DFT results

GaS on Mo0.5W0.5Se2 by r2SCAN+rVV10 with HSE06 band edges (remark: this method failed a lab check: barrier for holes) → valence band discontinuity ΔEv (positive if higher in Mo0.5W0.5Se2) 1.37 eV
vertical SnS/Bi2Se3 heterostructure of monolayers by r2SCAN+rVV10 with HSE06 band edges (remark: unreliable, as it has next to no gap; this method failed a lab check: barrier for holes) → valence band discontinuity ΔEv (positive if higher in Bi2Se3) -0.986 eV
vertical BiOCl/WSeS heterostructure of monolayers by r2SCAN+rVV10 with HSE06 band edges (remark: this method failed a lab check: barrier for holes) → valence band discontinuity ΔEv (positive if higher in WSeS) 2.27 eV
Bi2Te3 on Bi2Se3 by r2SCAN+rVV10 with HSE06 band edges (remark: this method failed a lab check: barrier for holes) → valence band discontinuity ΔEv (positive if higher in Bi2Se3) -0.560 eV
vertical PtSe2/PtTe2 heterostructure of monolayers by r2SCAN+rVV10 with HSE06 band edges (remark: this method failed a lab check: barrier for holes) → valence band discontinuity ΔEv (positive if higher in PtTe2) 1.12 eV
vertical PbO/MoS2 heterostructure of monolayers by r2SCAN+rVV10 with HSE06 band edges (remark: this method failed a lab check: barrier for holes) → valence band discontinuity ΔEv (positive if higher in MoS2) -0.644 eV
vertical CH/HfSe2 heterostructure of monolayers by r2SCAN+rVV10 with HSE06 band edges (remark: unreliable, as it has next to no gap; this method failed a lab check: barrier for holes) → valence band discontinuity ΔEv (positive if higher in HfSe2) -0.366 eV
vertical InOCl/GeS heterostructure of monolayers by r2SCAN+rVV10 with HSE06 band edges (remark: this method failed a lab check: barrier for holes) → valence band discontinuity ΔEv (positive if higher in GeS) 3.22 eV
vertical PtSeTe/HfSeS heterostructure of monolayers by r2SCAN+rVV10 with HSE06 band edges (remark: unreliable, as it has next to no gap; this method failed a lab check: barrier for holes) → valence band discontinuity ΔEv (positive if higher in HfSeS) -1.20 eV
HfS2 on MgAl2S4 by r2SCAN+rVV10 with HSE06 band edges (remark: this method failed a lab check: barrier for holes) → valence band discontinuity ΔEv (positive if higher in MgAl2S4) 0.939 eV
vertical MgI2/PbBi2Te4 heterostructure of monolayers by r2SCAN+rVV10 with HSE06 band edges (remark: this method failed a lab check: barrier for holes) → valence band discontinuity ΔEv (positive if higher in PbBi2Te4) 1.23 eV
MgI2 on Mo0.5W0.5S2 by r2SCAN+rVV10 with HSE06 band edges (remark: this method failed a lab check: barrier for holes) → valence band discontinuity ΔEv (positive if higher in Mo0.5W0.5S2) 0.695 eV